[r2SCAN+U] Cu3Mn2Ta2O12 (Pn-3), (100) surface: specific surface energy = 1.8 J m⁻²
[r2SCAN] ReOs3Ir3 (P63/m), (11-20) surface: specific surface energy = 3.6 J m⁻²
[r2SCAN] LiFe2Ir4Ga(213) (I41/amd): specific surface energy = 2.5 J m⁻²
[r2SCAN] Au2Al3Pb(001) (P4/nmm): specific surface energy = 0.6 J m⁻²
[r2SCAN] V6Cu7Al(001) (C2/m): specific surface energy = 1.7 J m⁻²
[r2SCAN] Ni7Cu5(0001) (P63): specific surface energy = 1.7 J m⁻²
[r2SCAN+U+rVV10] titanium tetrafluoride (TiF4) (I41/a), (121) surface plane: specific surface energy = 0.4 J m⁻²
[r2SCAN+rVV10] Sc5O7(20-3) (C2/m): specific surface energy = 1.5 J m⁻²
[r2SCAN] MgAl2SnN4 (Pmn21), (210) surface: specific surface energy = 2.0 J m⁻²
[r2SCAN] Fe2CoSi3 (Cmmm), (100) surface: specific surface energy = 1.4 J m⁻²
[r2SCAN] Sc15Ru8Pt8Si(211) (F-43m): specific surface energy = 2.0 J m⁻²
[r2SCAN] Y7Ga16Sb (Amm2), (102) surface: specific surface energy = 0.9 J m⁻²